Compound; Case; Functional; Remark; E_seg at the most stable segregation site, relative to a substitutional site in bulk CuAl2 (negative if bound) [eV]
Ru substituting for Al at the coincidence interface of Al-terminated θ-CuAl2(001) with two sheets of graphene; one solute in every 1.08 nm², 3:20 surface cells coincident, 15° twist, graphene lattice strained by 3.5% and -0.4%; RPBE+D4; "not checked against measurements; an idealized interface, with no sites tried inside the graphene; its dispersion energy is unsure; its electronic state is unsure"; -0.11